Relaxed structures from a DFT study of these cases:
- a 2-atom Re cluster on bare MgO(100)
- a single Re adatom on bare MgO(100)
- a 3-atom Re cluster on bare MgO(100)
- a 4-atom Re cluster on bare MgO(100)
- a 5-atom Re cluster on bare MgO(100)
- a 6-atom Re cluster on bare MgO(100)

They can include metastable forms and reference structures, such as a clean host or a free molecule. Learned potentials proposed many of the starting structures, and made any amorphous part.

A slab (Mg48O48Re3, net moment 1 μB), relaxed in r2SCAN+rVV10 with the first 32 atoms held:
99
Lattice="11.8655 0 0 0 11.8655 0 0 0 22.7" pbc="T T F"
O 1.465 1.476 2
O 4.431 1.476 2
O 7.398 1.476 2
O 10.364 1.476 2
Mg 2.948 2.96 2.04
Mg 5.915 2.96 2.04
Mg 8.881 2.96 2.04
Mg 11.847 2.96 2.04
O 1.465 4.443 2
O 4.431 4.443 2
O 7.398 4.443 2
O 10.364 4.443 2
Mg 2.948 5.926 2.04
Mg 5.915 5.926 2.04
Mg 8.881 5.926 2.04
Mg 11.847 5.926 2.04
O 1.465 7.409 2
O 4.431 7.409 2
O 7.398 7.409 2
O 10.364 7.409 2
Mg 2.948 8.892 2.04
Mg 5.915 8.892 2.04
Mg 8.881 8.892 2.04
Mg 11.847 8.892 2.04
O 1.465 10.376 2
O 4.431 10.376 2
O 7.398 10.376 2
O 10.364 10.376 2
Mg 2.948 11.859 2.04
Mg 5.915 11.859 2.04
Mg 8.881 11.859 2.04
Mg 11.847 11.859 2.04
Mg 1.465 1.476 4.128
Mg 4.433 1.476 4.122
Mg 7.396 1.476 4.124
Mg 10.363 1.476 4.128
O 2.954 2.955 4.134
O 8.875 2.955 4.134
O 11.847 2.961 4.118
Mg 10.37 4.45 4.115
Mg 1.46 4.45 4.115
Mg 4.427 4.451 4.121
Mg 7.402 4.451 4.12
O 2.942 5.929 4.109
O 5.915 5.929 4.106
O 8.887 5.929 4.109
O 11.847 5.928 4.113
Mg 1.463 7.409 4.114
Mg 4.427 7.409 4.109
Mg 7.402 7.409 4.109
Mg 10.366 7.409 4.114
O 2.942 8.889 4.109
O 5.915 8.889 4.106
O 8.887 8.889 4.109
O 11.847 8.89 4.113
Mg 1.46 10.368 4.116
Mg 4.427 10.368 4.121
Mg 7.402 10.368 4.121
Mg 10.369 10.368 4.116
O 2.955 11.864 4.136
O 8.874 11.864 4.136
O 11.847 11.857 4.118
O 5.914 0.01 4.169
O 5.914 2.943 4.168
O 1.459 1.476 6.235
O 10.37 1.476 6.235
Mg 2.889 3.025 6.225
Mg 8.94 3.026 6.226
Mg 11.847 2.959 6.207
O 1.45 4.458 6.228
O 4.415 4.486 6.197
O 7.414 4.487 6.197
O 10.379 4.458 6.227
Mg 2.946 5.942 6.198
Mg 8.883 5.942 6.198
Mg 11.847 5.932 6.201
Mg 5.915 5.959 6.191
O 1.464 7.409 6.231
O 4.431 7.409 6.222
O 7.398 7.409 6.222
O 10.365 7.409 6.231
Mg 2.946 8.876 6.198
Mg 5.915 8.857 6.19
Mg 8.883 8.876 6.198
Mg 11.847 8.886 6.201
O 4.415 10.33 6.197
O 7.414 10.33 6.197
O 1.45 10.36 6.228
O 10.379 10.36 6.228
Mg 2.889 11.793 6.228
Mg 8.94 11.792 6.229
Mg 11.847 11.859 6.207
O 4.36 1.482 6.31
O 7.468 1.482 6.307
Mg 5.915 3.124 6.287
Mg 5.914 11.687 6.296
Re 4.685 1.468 8.344
Re 7.15 1.469 8.342
Re 5.92 1.439 10.244

A slab (Mg48O48Re3, net moment 3 μB), relaxed in PBEsol with the first 32 atoms held:
99
Lattice="11.8655 0 0 0 11.8655 0 0 0 22.7" pbc="T T F"
O 1.465 1.476 2
O 4.431 1.476 2
O 7.398 1.476 2
O 10.364 1.476 2
Mg 2.948 2.96 2.04
Mg 5.915 2.96 2.04
Mg 8.881 2.96 2.04
Mg 11.847 2.96 2.04
O 1.465 4.443 2
O 4.431 4.443 2
O 7.398 4.443 2
O 10.364 4.443 2
Mg 2.948 5.926 2.04
Mg 5.915 5.926 2.04
Mg 8.881 5.926 2.04
Mg 11.847 5.926 2.04
O 1.465 7.409 2
O 4.431 7.409 2
O 7.398 7.409 2
O 10.364 7.409 2
Mg 2.948 8.892 2.04
Mg 5.915 8.892 2.04
Mg 8.881 8.892 2.04
Mg 11.847 8.892 2.04
O 1.465 10.376 2
O 4.431 10.376 2
O 7.398 10.376 2
O 10.364 10.376 2
Mg 2.948 11.859 2.04
Mg 5.915 11.859 2.04
Mg 8.881 11.859 2.04
Mg 11.847 11.859 2.04
Mg 1.474 1.484 4.13
Mg 4.434 1.482 4.139
Mg 7.395 1.482 4.139
Mg 10.355 1.484 4.131
O 5.915 2.966 4.124
Mg 1.473 4.447 4.142
Mg 4.434 4.446 4.134
Mg 7.395 4.446 4.134
Mg 10.356 4.447 4.142
O 2.955 5.931 4.121
O 5.915 5.928 4.127
O 8.874 5.931 4.121
O 11.847 5.929 4.12
Mg 1.469 7.408 4.127
Mg 4.434 7.407 4.127
Mg 7.395 7.407 4.127
Mg 10.36 7.408 4.127
O 2.952 8.891 4.124
O 5.915 8.886 4.121
O 8.877 8.891 4.124
O 11.847 8.898 4.127
Mg 1.475 10.367 4.134
Mg 4.441 10.366 4.124
Mg 7.389 10.366 4.124
Mg 10.353 10.367 4.135
O 2.94 11.863 4.146
O 5.915 11.853 4.122
O 8.889 11.863 4.146
O 11.848 0.016 4.189
O 11.847 2.932 4.204
O 2.94 2.952 4.152
O 8.889 2.952 4.152
O 4.453 1.475 6.24
O 7.376 1.476 6.24
Mg 5.915 2.958 6.229
O 1.493 4.49 6.217
O 10.335 4.49 6.218
Mg 2.955 5.942 6.223
Mg 5.914 5.931 6.229
Mg 8.873 5.942 6.223
Mg 11.847 5.957 6.221
Mg 2.956 8.875 6.228
Mg 5.914 8.881 6.223
Mg 8.873 8.876 6.228
Mg 11.847 8.859 6.229
O 1.488 10.348 6.245
O 10.341 10.348 6.245
O 4.454 10.351 6.247
O 7.375 10.351 6.247
Mg 3.05 11.794 6.241
Mg 8.779 11.795 6.244
Mg 5.915 11.86 6.228
Mg 3.018 3.022 6.305
Mg 8.811 3.02 6.307
O 4.449 4.461 6.26
O 7.379 4.46 6.261
O 1.466 7.414 6.255
O 4.433 7.409 6.259
O 7.396 7.409 6.259
O 10.363 7.414 6.255
Mg 11.848 11.696 6.27
O 1.581 1.452 6.37
O 10.251 1.453 6.365
Mg 11.846 3.139 6.353
Re 1.266 1.333 8.339
Re 10.561 1.323 8.334
Re 11.842 2.918 9.187

A slab (Mg48O48Re3, net moment 3 μB), relaxed in rev-vdW-DF2 with the first 32 atoms held:
99
Lattice="11.8655 0 0 0 11.8655 0 0 0 22.7" pbc="T T F"
O 1.465 1.476 2
O 4.431 1.476 2
O 7.398 1.476 2
O 10.364 1.476 2
Mg 2.948 2.96 2.04
Mg 5.915 2.96 2.04
Mg 8.881 2.96 2.04
Mg 11.847 2.96 2.04
O 1.465 4.443 2
O 4.431 4.443 2
O 7.398 4.443 2
O 10.364 4.443 2
Mg 2.948 5.926 2.04
Mg 5.915 5.926 2.04
Mg 8.881 5.926 2.04
Mg 11.847 5.926 2.04
O 1.465 7.409 2
O 4.431 7.409 2
O 7.398 7.409 2
O 10.364 7.409 2
Mg 2.948 8.892 2.04
Mg 5.915 8.892 2.04
Mg 8.881 8.892 2.04
Mg 11.847 8.892 2.04
O 1.465 10.376 2
O 4.431 10.376 2
O 7.398 10.376 2
O 10.364 10.376 2
Mg 2.948 11.859 2.04
Mg 5.915 11.859 2.04
Mg 8.881 11.859 2.04
Mg 11.847 11.859 2.04
Mg 1.473 1.484 4.147
Mg 10.356 1.484 4.149
O 5.915 2.966 4.14
Mg 4.434 4.446 4.15
O 2.954 5.931 4.138
O 5.915 5.927 4.144
O 8.875 5.93 4.138
O 11.847 5.929 4.138
Mg 1.468 7.408 4.143
Mg 4.434 7.406 4.144
Mg 7.395 7.406 4.144
Mg 10.361 7.408 4.143
O 2.951 8.892 4.142
O 5.915 8.886 4.138
O 8.878 8.892 4.142
O 11.847 8.898 4.144
Mg 4.441 10.366 4.139
Mg 7.389 10.367 4.14
O 5.915 11.854 4.138
O 11.848 0.016 4.205
Mg 4.435 1.482 4.153
Mg 7.395 1.482 4.154
O 11.847 2.933 4.218
O 2.94 2.951 4.168
O 8.889 2.951 4.168
Mg 1.472 4.446 4.159
Mg 7.396 4.446 4.151
Mg 10.357 4.446 4.159
Mg 1.474 10.368 4.151
Mg 10.355 10.368 4.151
O 2.94 11.864 4.162
O 8.889 11.864 4.162
O 1.491 4.483 6.246
O 10.337 4.483 6.247
O 4.45 1.475 6.267
O 7.379 1.476 6.266
Mg 3.015 3.017 6.336
Mg 5.915 2.958 6.265
Mg 8.815 3.016 6.338
O 4.448 4.458 6.29
O 7.381 4.458 6.291
Mg 2.954 5.94 6.26
Mg 5.914 5.93 6.267
Mg 8.875 5.94 6.26
Mg 11.847 5.954 6.255
O 1.466 7.414 6.285
O 4.432 7.409 6.289
O 7.397 7.409 6.289
O 10.363 7.414 6.285
Mg 2.955 8.877 6.265
Mg 5.915 8.882 6.26
Mg 8.874 8.877 6.265
Mg 11.847 8.863 6.266
O 1.486 10.354 6.274
O 4.452 10.354 6.275
O 7.377 10.354 6.276
O 10.344 10.354 6.274
Mg 11.847 11.711 6.303
Mg 3.046 11.798 6.269
Mg 8.784 11.8 6.273
Mg 5.915 11.86 6.265
O 1.569 1.453 6.414
O 10.265 1.454 6.408
Mg 11.846 3.127 6.387
Re 1.277 1.334 8.421
Re 10.552 1.319 8.414
Re 11.841 2.931 9.253

A slab (Mg48O48Re3, net moment 1 μB), relaxed in PBEsol with the first 32 atoms held:
99
Lattice="11.8655 0 0 0 11.8655 0 0 0 22.7" pbc="T T F"
O 1.465 1.476 2
O 4.431 1.476 2
O 7.398 1.476 2
O 10.364 1.476 2
Mg 2.948 2.96 2.04
Mg 5.915 2.96 2.04
Mg 8.881 2.96 2.04
Mg 11.847 2.96 2.04
O 1.465 4.443 2
O 4.431 4.443 2
O 7.398 4.443 2
O 10.364 4.443 2
Mg 2.948 5.926 2.04
Mg 5.915 5.926 2.04
Mg 8.881 5.926 2.04
Mg 11.847 5.926 2.04
O 1.465 7.409 2
O 4.431 7.409 2
O 7.398 7.409 2
O 10.364 7.409 2
Mg 2.948 8.892 2.04
Mg 5.915 8.892 2.04
Mg 8.881 8.892 2.04
Mg 11.847 8.892 2.04
O 1.465 10.376 2
O 4.431 10.376 2
O 7.398 10.376 2
O 10.364 10.376 2
Mg 2.948 11.859 2.04
Mg 5.915 11.859 2.04
Mg 8.881 11.859 2.04
Mg 11.847 11.859 2.04
Mg 1.468 1.476 4.144
Mg 4.432 1.476 4.137
Mg 7.397 1.476 4.137
Mg 10.362 1.476 4.145
O 2.954 2.955 4.15
O 11.847 2.96 4.133
Mg 1.46 4.449 4.13
Mg 10.369 4.449 4.13
Mg 4.427 4.45 4.135
Mg 7.402 4.45 4.135
O 2.941 5.929 4.121
O 5.915 5.929 4.118
O 8.888 5.929 4.122
O 11.847 5.928 4.125
Mg 1.462 7.409 4.126
Mg 4.427 7.409 4.122
Mg 7.402 7.409 4.122
Mg 10.367 7.409 4.126
O 2.941 8.889 4.121
O 5.915 8.889 4.118
O 8.888 8.889 4.122
O 11.847 8.89 4.125
Mg 1.461 10.37 4.13
Mg 4.427 10.368 4.135
Mg 7.402 10.368 4.135
Mg 10.369 10.37 4.13
O 11.847 11.858 4.134
O 5.915 0.009 4.186
O 5.915 2.944 4.186
O 8.874 2.955 4.15
O 2.954 11.863 4.15
O 8.874 11.864 4.15
Mg 11.848 2.961 6.234
O 4.413 4.493 6.225
O 7.416 4.492 6.226
Mg 2.944 5.945 6.222
Mg 8.885 5.945 6.222
Mg 11.847 5.934 6.225
Mg 5.915 5.962 6.214
Mg 2.944 8.873 6.222
Mg 5.915 8.855 6.214
Mg 8.885 8.873 6.222
Mg 11.847 8.884 6.225
O 4.413 10.326 6.225
O 7.416 10.326 6.226
Mg 11.848 11.858 6.234
O 1.461 1.476 6.27
O 4.363 1.476 6.333
O 7.467 1.476 6.338
O 10.368 1.476 6.27
Mg 2.889 3.033 6.263
Mg 8.94 3.032 6.262
Mg 5.914 3.136 6.323
O 1.449 4.462 6.258
O 10.381 4.462 6.258
O 1.463 7.409 6.26
O 4.43 7.409 6.251
O 7.399 7.409 6.251
O 10.366 7.409 6.26
O 1.449 10.356 6.258
O 10.381 10.357 6.258
Mg 5.914 11.682 6.324
Mg 2.889 11.786 6.263
Mg 8.94 11.786 6.263
Re 4.678 1.477 8.348
Re 7.138 1.478 8.352
Re 5.905 1.474 10.246

A slab (Mg48O48Re3, net moment 1 μB), relaxed in rev-vdW-DF2 with the first 32 atoms held:
99
Lattice="11.8655 0 0 0 11.8655 0 0 0 22.7" pbc="T T F"
O 1.465 1.476 2
O 4.431 1.476 2
O 7.398 1.476 2
O 10.364 1.476 2
Mg 2.948 2.96 2.04
Mg 5.915 2.96 2.04
Mg 8.881 2.96 2.04
Mg 11.847 2.96 2.04
O 1.465 4.443 2
O 4.431 4.443 2
O 7.398 4.443 2
O 10.364 4.443 2
Mg 2.948 5.926 2.04
Mg 5.915 5.926 2.04
Mg 8.881 5.926 2.04
Mg 11.847 5.926 2.04
O 1.465 7.409 2
O 4.431 7.409 2
O 7.398 7.409 2
O 10.364 7.409 2
Mg 2.948 8.892 2.04
Mg 5.915 8.892 2.04
Mg 8.881 8.892 2.04
Mg 11.847 8.892 2.04
O 1.465 10.376 2
O 4.431 10.376 2
O 7.398 10.376 2
O 10.364 10.376 2
Mg 2.948 11.859 2.04
Mg 5.915 11.859 2.04
Mg 8.881 11.859 2.04
Mg 11.847 11.859 2.04
O 11.847 2.96 4.149
Mg 1.461 4.449 4.146
Mg 10.368 4.449 4.146
O 2.942 5.929 4.139
O 5.915 5.929 4.135
O 8.887 5.928 4.139
O 11.847 5.928 4.142
Mg 1.463 7.409 4.143
Mg 4.428 7.409 4.139
Mg 7.402 7.409 4.139
Mg 10.367 7.409 4.143
O 2.942 8.89 4.139
O 5.915 8.89 4.135
O 8.887 8.89 4.139
O 11.847 8.89 4.142
Mg 1.461 10.37 4.146
Mg 10.368 10.37 4.146
O 11.847 11.858 4.149
O 2.955 -0.001 4.167
O 5.915 0.011 4.2
O 8.874 -0.001 4.167
Mg 1.466 1.476 4.159
Mg 4.433 1.476 4.151
Mg 7.397 1.476 4.151
Mg 10.363 1.476 4.159
O 5.915 2.942 4.2
O 2.955 2.954 4.167
O 8.874 2.954 4.167
Mg 4.428 4.45 4.152
Mg 7.401 4.45 4.152
Mg 4.428 10.369 4.152
Mg 7.401 10.369 4.152
O 1.463 1.476 6.295
O 10.366 1.476 6.295
Mg 2.892 3.027 6.294
Mg 8.937 3.027 6.294
Mg 11.847 2.961 6.27
O 1.45 4.46 6.286
O 4.415 4.484 6.254
O 7.414 4.484 6.254
O 10.379 4.46 6.287
Mg 2.945 5.943 6.259
Mg 8.884 5.943 6.26
Mg 11.847 5.933 6.262
Mg 5.915 5.957 6.252
O 1.464 7.409 6.289
O 4.43 7.409 6.281
O 7.399 7.409 6.281
O 10.365 7.409 6.289
Mg 2.945 8.875 6.259
Mg 5.915 8.861 6.252
Mg 8.884 8.875 6.26
Mg 11.847 8.885 6.262
O 4.415 10.334 6.254
O 7.414 10.334 6.254
O 1.45 10.358 6.286
O 10.379 10.359 6.287
Mg 2.892 11.791 6.294
Mg 8.937 11.791 6.294
Mg 11.847 11.858 6.27
O 4.376 1.477 6.386
O 7.453 1.477 6.386
Mg 5.914 3.115 6.352
Mg 5.914 11.702 6.353
Re 4.675 1.476 8.444
Re 7.152 1.476 8.444
Re 5.913 1.477 10.345

A slab (Mg48O48Re4), relaxed in r2SCAN+rVV10 with the first 32 atoms held:
100
Lattice="11.8655 0 0 0 11.8655 0 0 0 22.7" pbc="T T F"
O 1.465 1.476 2
O 4.431 1.476 2
O 7.398 1.476 2
O 10.364 1.476 2
Mg 2.948 2.96 2.04
Mg 5.915 2.96 2.04
Mg 8.881 2.96 2.04
Mg 11.847 2.96 2.04
O 1.465 4.443 2
O 4.431 4.443 2
O 7.398 4.443 2
O 10.364 4.443 2
Mg 2.948 5.926 2.04
Mg 5.915 5.926 2.04
Mg 8.881 5.926 2.04
Mg 11.847 5.926 2.04
O 1.465 7.409 2
O 4.431 7.409 2
O 7.398 7.409 2
O 10.364 7.409 2
Mg 2.948 8.892 2.04
Mg 5.915 8.892 2.04
Mg 8.881 8.892 2.04
Mg 11.847 8.892 2.04
O 1.465 10.376 2
O 4.431 10.376 2
O 7.398 10.376 2
O 10.364 10.376 2
Mg 2.948 11.859 2.04
Mg 5.915 11.859 2.04
Mg 8.881 11.859 2.04
Mg 11.847 11.859 2.04
Mg 1.443 1.498 4.104
Mg 4.453 1.498 4.103
Mg 7.404 1.479 4.122
Mg 10.358 1.479 4.123
O 2.948 2.943 4.145
O 5.914 2.959 4.119
O 8.881 2.965 4.106
O 11.848 2.959 4.119
Mg 1.463 4.449 4.122
Mg 4.434 4.449 4.123
Mg 7.403 4.448 4.112
Mg 10.359 4.448 4.112
O 2.948 5.926 4.108
O 5.92 5.926 4.106
O 8.881 5.926 4.108
O 11.842 5.926 4.106
Mg 1.462 7.404 4.122
Mg 4.434 7.403 4.122
Mg 7.403 7.404 4.112
Mg 10.359 7.404 4.112
O 2.948 8.908 4.145
O 5.914 8.893 4.119
O 8.881 8.887 4.106
O 11.848 8.893 4.119
Mg 1.443 10.354 4.104
Mg 4.453 10.353 4.104
Mg 7.404 10.373 4.122
Mg 10.358 10.373 4.123
O 2.948 11.859 4.124
O 5.899 11.859 4.145
O 8.881 11.859 4.108
O 11.863 11.859 4.145
Mg 2.949 11.858 6.082
O 7.419 1.492 6.21
O 10.343 1.492 6.21
Mg 5.963 3.008 6.218
Mg 8.881 2.964 6.2
Mg 11.799 3.008 6.218
O 1.45 4.464 6.21
O 4.447 4.464 6.21
O 7.408 4.453 6.221
O 10.354 4.453 6.221
Mg 2.948 5.926 6.206
Mg 5.919 5.926 6.2
Mg 8.881 5.926 6.199
Mg 11.842 5.926 6.2
O 1.45 7.388 6.21
O 4.447 7.388 6.21
O 7.408 7.399 6.221
O 10.354 7.399 6.221
Mg 5.963 8.845 6.219
Mg 11.799 8.844 6.219
Mg 8.881 8.887 6.201
O 7.419 10.36 6.21
O 10.343 10.36 6.21
Mg 8.881 11.859 6.206
O 1.422 1.519 6.252
O 4.474 1.519 6.252
Mg 2.948 3.07 6.292
Mg 2.948 8.782 6.291
O 1.423 10.333 6.251
O 4.473 10.333 6.251
Mg 6.025 11.859 6.291
Mg 11.737 11.858 6.291
Re 1.8 1.141 8.328
Re 4.096 1.14 8.328
Re 1.801 10.711 8.328
Re 4.096 10.71 8.328

A slab (Mg48O48Re4, net moment 2 μB), relaxed in r2SCAN+rVV10 with the first 32 atoms held:
100
Lattice="11.8655 0 0 0 11.8655 0 0 0 22.7" pbc="T T F"
O 1.465 1.476 2
O 4.431 1.476 2
O 7.398 1.476 2
O 10.364 1.476 2
Mg 2.948 2.96 2.04
Mg 5.915 2.96 2.04
Mg 8.881 2.96 2.04
Mg 11.847 2.96 2.04
O 1.465 4.443 2
O 4.431 4.443 2
O 7.398 4.443 2
O 10.364 4.443 2
Mg 2.948 5.926 2.04
Mg 5.915 5.926 2.04
Mg 8.881 5.926 2.04
Mg 11.847 5.926 2.04
O 1.465 7.409 2
O 4.431 7.409 2
O 7.398 7.409 2
O 10.364 7.409 2
Mg 2.948 8.892 2.04
Mg 5.915 8.892 2.04
Mg 8.881 8.892 2.04
Mg 11.847 8.892 2.04
O 1.465 10.376 2
O 4.431 10.376 2
O 7.398 10.376 2
O 10.364 10.376 2
Mg 2.948 11.859 2.04
Mg 5.915 11.859 2.04
Mg 8.881 11.859 2.04
Mg 11.847 11.859 2.04
Mg 1.463 1.478 4.125
Mg 4.423 1.476 4.129
Mg 7.41 1.464 4.108
Mg 10.37 1.475 4.116
O 2.957 2.968 4.141
O 5.916 2.961 4.123
O 8.882 2.955 4.112
O 11.842 2.954 4.111
Mg 1.456 4.431 4.117
Mg 4.426 4.433 4.124
Mg 7.41 4.433 4.117
Mg 10.367 4.439 4.115
O 8.876 5.925 4.114
O 11.841 5.927 4.105
Mg 1.45 7.42 4.113
Mg 4.426 7.415 4.114
Mg 7.408 7.418 4.12
Mg 10.364 7.412 4.113
O 2.956 8.885 4.137
O 5.909 8.885 4.133
O 8.881 8.897 4.111
O 11.84 8.902 4.107
Mg 1.459 10.381 4.12
Mg 4.427 10.377 4.129
Mg 7.407 10.383 4.113
Mg 10.367 10.379 4.114
O 2.947 11.857 4.118
O 5.918 11.857 4.116
O 8.886 11.858 4.111
O 11.846 11.859 4.114
O 2.972 5.929 4.176
O 5.897 5.927 4.162
O 1.451 1.459 6.227
O 4.441 1.46 6.234
O 7.419 1.456 6.223
O 10.364 1.475 6.232
Mg 5.985 2.867 6.186
Mg 8.902 2.954 6.203
Mg 11.836 2.956 6.217
O 1.414 4.434 6.168
O 7.424 4.42 6.221
O 10.357 4.443 6.228
Mg 6.064 5.925 6.229
Mg 8.908 5.926 6.206
Mg 11.803 5.93 6.21
O 1.41 7.439 6.165
O 7.423 7.427 6.213
O 10.355 7.412 6.225
Mg 8.897 8.897 6.203
Mg 11.828 8.9 6.204
Mg 5.978 8.971 6.217
O 1.45 10.391 6.231
O 4.433 10.385 6.234
O 7.416 10.391 6.227
O 10.363 10.377 6.23
Mg 2.95 11.861 6.21
Mg 5.914 11.855 6.208
Mg 8.893 11.858 6.201
Mg 11.844 11.861 6.206
Mg 2.886 2.901 6.312
O 4.508 4.331 6.306
Mg 2.736 5.935 6.272
O 4.47 7.518 6.339
Mg 2.884 8.954 6.258
Re 4.427 4.699 8.298
Re 4.33 6.991 8.289
Re 2.366 4.541 9.228
Re 2.323 6.82 9.342

A slab (Mg48O48Re4, net moment 2 μB), relaxed in r2SCAN+rVV10 with the first 32 atoms held:
100
Lattice="11.8655 0 0 0 11.8655 0 0 0 22.7" pbc="T T F"
O 1.465 1.476 2
O 4.431 1.476 2
O 7.398 1.476 2
O 10.364 1.476 2
Mg 2.948 2.96 2.04
Mg 5.915 2.96 2.04
Mg 8.881 2.96 2.04
Mg 11.847 2.96 2.04
O 1.465 4.443 2
O 4.431 4.443 2
O 7.398 4.443 2
O 10.364 4.443 2
Mg 2.948 5.926 2.04
Mg 5.915 5.926 2.04
Mg 8.881 5.926 2.04
Mg 11.847 5.926 2.04
O 1.465 7.409 2
O 4.431 7.409 2
O 7.398 7.409 2
O 10.364 7.409 2
Mg 2.948 8.892 2.04
Mg 5.915 8.892 2.04
Mg 8.881 8.892 2.04
Mg 11.847 8.892 2.04
O 1.465 10.376 2
O 4.431 10.376 2
O 7.398 10.376 2
O 10.364 10.376 2
Mg 2.948 11.859 2.04
Mg 5.915 11.859 2.04
Mg 8.881 11.859 2.04
Mg 11.847 11.859 2.04
O 5.921 -0.001 4.127
Mg 1.462 1.478 4.125
Mg 4.409 1.496 4.105
Mg 7.417 1.496 4.101
Mg 10.372 1.476 4.124
O 2.951 2.958 4.126
O 8.88 2.959 4.121
O 11.847 2.964 4.113
Mg 1.463 4.448 4.117
Mg 4.428 4.448 4.127
Mg 7.397 4.451 4.124
Mg 10.375 4.454 4.11
O 2.943 5.923 4.11
O 5.918 5.923 4.114
O 8.885 5.925 4.113
O 11.848 5.926 4.111
Mg 1.464 7.408 4.119
Mg 4.423 7.405 4.126
Mg 7.399 7.407 4.126
Mg 10.37 7.407 4.117
O 2.946 8.89 4.122
O 5.916 8.906 4.139
O 8.879 8.895 4.126
O 11.844 8.887 4.11
Mg 4.403 10.348 4.102
Mg 1.461 10.367 4.126
Mg 7.418 10.354 4.106
Mg 10.369 10.373 4.127
O 2.962 11.86 4.14
O 11.845 11.862 4.114
O 5.92 2.941 4.151
O 8.862 11.864 4.151
Mg 5.899 11.846 6.082
O 1.449 1.488 6.221
O 10.379 1.496 6.228
Mg 2.905 3.009 6.24
Mg 8.945 3.024 6.187
Mg 11.855 2.966 6.208
O 1.456 4.452 6.227
O 4.421 4.461 6.214
O 7.418 4.457 6.227
O 10.378 4.456 6.224
Mg 2.944 5.927 6.209
Mg 5.912 5.928 6.212
Mg 8.887 5.934 6.208
Mg 11.851 5.929 6.206
O 1.452 7.396 6.227
O 4.419 7.382 6.207
O 7.41 7.393 6.221
O 10.373 7.4 6.227
Mg 8.93 8.849 6.24
Mg 11.848 8.888 6.209
O 4.391 10.335 6.212
O 1.437 10.363 6.206
O 10.382 10.365 6.214
Mg 11.849 11.856 6.212
O 4.393 1.51 6.256
O 7.46 1.539 6.304
Mg 5.908 3.067 6.302
Mg 2.898 8.843 6.279
Mg 5.901 8.781 6.282
O 7.432 10.336 6.259
Mg 2.837 11.845 6.281
Mg 8.988 11.852 6.302
Re 4.753 1.107 8.336
Re 7.043 1.124 8.338
Re 4.721 10.667 8.289
Re 7.026 10.7 8.338

A slab (Mg48O48Re4, net moment 4 μB), relaxed in r2SCAN+rVV10 with the first 32 atoms held:
100
Lattice="11.8655 0 0 0 11.8655 0 0 0 22.7" pbc="T T F"
O 1.465 1.476 2
O 4.431 1.476 2
O 7.398 1.476 2
O 10.364 1.476 2
Mg 2.948 2.96 2.04
Mg 5.915 2.96 2.04
Mg 8.881 2.96 2.04
Mg 11.847 2.96 2.04
O 1.465 4.443 2
O 4.431 4.443 2
O 7.398 4.443 2
O 10.364 4.443 2
Mg 2.948 5.926 2.04
Mg 5.915 5.926 2.04
Mg 8.881 5.926 2.04
Mg 11.847 5.926 2.04
O 1.465 7.409 2
O 4.431 7.409 2
O 7.398 7.409 2
O 10.364 7.409 2
Mg 2.948 8.892 2.04
Mg 5.915 8.892 2.04
Mg 8.881 8.892 2.04
Mg 11.847 8.892 2.04
O 1.465 10.376 2
O 4.431 10.376 2
O 7.398 10.376 2
O 10.364 10.376 2
Mg 2.948 11.859 2.04
Mg 5.915 11.859 2.04
Mg 8.881 11.859 2.04
Mg 11.847 11.859 2.04
Mg 1.486 1.501 4.105
Mg 4.437 1.481 4.127
Mg 7.393 1.484 4.125
Mg 10.336 1.504 4.102
O 11.849 2.946 4.139
O 2.946 2.957 4.127
O 5.912 2.965 4.109
O 8.878 2.962 4.122
Mg 1.468 4.445 4.127
Mg 4.436 4.444 4.118
Mg 7.396 4.444 4.119
Mg 10.356 4.447 4.125
O 2.953 5.927 4.113
O 5.915 5.925 4.111
O 8.876 5.928 4.11
O 11.85 5.929 4.113
Mg 1.465 7.4 4.125
Mg 4.443 7.397 4.111
Mg 7.396 7.404 4.118
Mg 10.359 7.404 4.127
O 2.946 8.895 4.125
O 5.914 8.888 4.113
O 8.884 8.894 4.128
Mg 1.485 10.355 4.099
Mg 4.44 10.376 4.125
Mg 7.395 10.373 4.127
Mg 10.34 10.355 4.105
O 5.912 11.856 4.113
O 8.894 11.857 4.139
O 11.854 11.851 4.128
O 11.852 8.912 4.154
O 2.929 11.854 4.154
Mg 11.833 0.008 6.08
O 4.453 1.488 6.212
O 7.371 1.49 6.207
O 10.322 1.519 6.208
Mg 5.916 2.964 6.209
O 1.476 4.461 6.22
O 4.441 4.452 6.228
O 7.386 4.455 6.227
O 10.351 4.47 6.207
Mg 2.955 5.917 6.209
Mg 5.918 5.922 6.208
Mg 8.876 5.924 6.21
Mg 11.845 5.922 6.212
O 1.485 7.393 6.225
O 4.447 7.394 6.224
O 7.388 7.399 6.228
O 10.352 7.387 6.212
Mg 3.019 8.822 6.194
Mg 5.923 8.886 6.209
O 4.447 10.355 6.226
O 7.38 10.364 6.221
Mg 5.918 11.861 6.212
Mg 3.068 0.003 6.303
Mg 8.767 0.008 6.283
O 1.497 1.523 6.254
Mg 2.999 3.006 6.251
Mg 8.832 3.009 6.271
Mg 11.833 3.074 6.283
Mg 8.834 8.841 6.25
Mg 11.838 8.772 6.304
O 1.529 10.312 6.307
O 10.317 10.343 6.255
Re 1.119 1.14 8.303
Re 10.682 1.159 8.281
Re 1.149 10.691 8.3
Re 10.701 10.722 8.303
